Simulation summary

We ran r2SCAN-L on CaMg6Y (space group #123) and found that its D(E) averaged from about 0.4 eV below to about 0.4 eV above EF is 0.740 states/eV per atom.